DFT results

cubic GaAs (#216), PKA on the As sublattice, bonded to 4 Ga, 144-atom cell at 0 K, kicked along [-0.08 -1 -0.75], 33° from pointing at a bonded neighbour, on a line that passes 0.6 Å from the As atom 4.0 Å ahead by r2SCAN molecular dynamics (remark: not checked against measurements; from the kinematics of one head-on collision with a free atom) → minimum Xe ion energy to give the threshold recoil (for any lasting damage) 25.6 eV, minimum electron energy to give the threshold recoil (for any lasting damage) 532 keV